First-principles data

reaction SiH2N(C(CH3)(NCH(CH3)2))(CH(CH3)2)* → iPr-amd* + SiH2* on Ni/Si-terminated NiSi(010) (axes b < a < c), iPr-amd: N,N'-diisopropylacetamidinate by rev-vdW-DF2 (remark: this method missed its lab check) => activation barrier from the adsorbed reactant 0.76 eV
decomposition of surface-bound CF₂ to surface-bound CF and F on Ru(0001) with 3.9 coadsorbed C atoms per nm², 1.02 nm² of surface per periodic cell by r2SCAN+rVV10//rev-vdW-DF2 (remark: the same calculation in rev-vdW-DF2 missed its lab check on clean surfaces' barriers; the search may have missed a lower arrangement of the layer) => activation barrier from the adsorbed reactant 0.24 eV, reverse activation barrier from the separately adsorbed products 0.91 eV, energy of the transition state less that on the clean surface, both relative to the gas 0.22 eV
decomposition of adsorbed CHCO to adsorbed CH and adsorbed CO on the Mo(321) surface by RPBE//rev-vdW-DF2 (remark: the saddle has no imaginary mode on a rigid slab) => activation barrier from the adsorbed reactant 0.80 eV
the reaction SiFN(CH3)2* → SiN(CH3)2* + F* on Si-terminated hexagonal MoSi2(10-11) by r2SCAN+rVV10//rev-vdW-DF2 (remark: the same calculation in rev-vdW-DF2 missed its lab check) => activation barrier from the adsorbed reactant 0.96 eV
surface reaction cyclo[CH₂CH₂CH₂CH₂CH₂CH₂CH₂CH]* → cyclo[CH₂CH₂CH₂CH₂CH₂CH₂CHCH]* + H* on a θ-CuAl₂(001) surface terminated by Al by RPBE//rev-vdW-DF2 => activation barrier from the adsorbed reactant 1.19 eV
CH₃CH(CH₃)O* → CH₃C(CH₃)O* + H* on Ir(111) by rev-vdW-DF2 (remark: this method missed its lab check) => activation barrier from the adsorbed reactant 0.25 eV
the reaction Al(CH3CH(CH2)CH3)(acac)* → Al(CH3CH(CH2)CH3)* + acac* on Al-terminated RuAl(100), acac: acetylacetonate by RPBE//rev-vdW-DF2 (remark: DFT didn't follow the whole path) => activation barrier from the adsorbed reactant 1.75 eV
Rh(CH₂CHCH₂)₃* → Rh(CH₂CHCH₂)₂* + CH₂CHCH₂* on Rh(111) precovered with 12.7 H atoms/nm², 1.57 nm² of surface per periodic cell by optB88-vdW//rev-vdW-DF2 (remark: the same calculation in rev-vdW-DF2 missed its lab check on clean surfaces' barriers; DFT didn't follow the whole path) => activation barrier from the adsorbed reactant 0.19 eV